Simulation summary

HSE06 predicts that a Fe–N defect pair (Fe_Ga–N_i) in GaN (net spin 4 μB at charge 0 and 3 μB at charge -1) (remark: such values missed their lab check) has an emission linewidth at 0 K for hole capture by the -1 charge state of 0.35 eV. transition-state theory with Eckart tunneling on PW6B95-D3(BJ)//ωB97X-D3(BJ) predicts that the protonolysis reaction TaH(CH3O)4(g) + H2(g) → TaH2(CH3O)3(g) + CH3OH(g) (remark: the same calculation in ωB97M-V missed its lab check on rates) has a log₁₀ of the rate coefficient in cm³ molecule⁻¹ s⁻¹ at 100 °C in the high-pressure limit of -29.9, a log₁₀ of the rate coefficient in cm³ molecule⁻¹ s⁻¹ at 200 °C in the high-pressure limit of -26.2, a log₁₀ of the rate coefficient in cm³ molecule⁻¹ s⁻¹ at 300 °C in the high-pressure limit of -23.7 and a log₁₀ of the rate coefficient in cm³ molecule⁻¹ s⁻¹ at 400 °C in the high-pressure limit of -22.0.